[rev-vdW-DF2] the reaction Zn(hfac)* → Zn* + hfac* on Ir(111), hfac: hexafluoroacetylacetonate: r(Zn···O) of the scissile bond in the transition structure = 2.65 Å, rigid-slab imaginary frequency at the first-order saddle point, given as a positive number = 41 cm^-1, Bader charge on the adsorbate in the transition state (net) = -0.60 e, E_ZPE(TS) − E_ZPE(IS) = -0.03 eV